Simulation summary

Q: What does r2SCAN meta-GGA give for BaNi2F6 (P-31m, #162) (remark: the magnetic order is undecided)?
A: The largest site-resolved magnetic moment is 1.72 μ_B, the J_s is 0.34 T and the magnetic energy difference ΔE = E_other − E_FM (lowest-energy other order) is 0.0 meV per magnetic atom.

Q: What does r2SCAN meta-GGA give for the (110) surface of BaW2O6 (Cmcm)?
A: The WF is 2.39 eV.

Task: estimate the r²SCAN+rVV10 result for In2AlAs3 (I-4m2).
Answer: κ_L along a at 300 K (BTE, r2SCAN) 20.22 W/(m·K), r2SCAN lattice thermal conductivity κ_L in the b direction at 300 K from the phonon Boltzmann equation 20.22 W/(m·K), κ_L,c(300 K) from DFT (r2SCAN) + phonon BTE 12.76 W/(m·K), phonon mean free path at which the normalized cumulative κ_L reaches 0.5 (BTE with r2SCAN, T = 300 K) 268.3 nm, isotopically pure average lattice thermal conductivity at 300 K (r2SCAN, BTE) 17.76 W/(m·K) and 4ph share of heat-carrying phonon scattering at T = 300 K in vdW-corrected r2SCAN 15.2 %

Task: estimate the r²SCAN+rVV10 result for Sr2ZnSbP (Cmc21, #36).
Answer: magnetic moment per atom 0.00 μB/atom